amorphous HfO<sub>2</sub> with 6.7 OH groups/nm², surface O atom (bonded to 2 Hf, and to Si of the adsorbate; 1.3 Å below the adsorbate-free surface's top heavy atom) beside intact adsorbed SiMe2Cl2, coverage 0.84 per nm²
functional: PBEsol ΔSCF on r²SCAN+rVV10 geometries
remark: its lab check passed, but had no case like this; one small patch, and a learned potential made the glass; at best metastable, as a reacted form is lower; a bond of the surface opens
O 1s binding energy (referenced to the vacuum level of the adsorbate-free surface, calibrated to one measured line): 535.79 eV
O 1s core-level shift with respect to the substrate line: 1.27 eV